{"compound": "LuCu6O8I", "space_group": "Fm-3m", "method": "r2SCAN", "λ at the reflectance dip [nm]": 570, "dip reflectivity R_dip [%]": 23}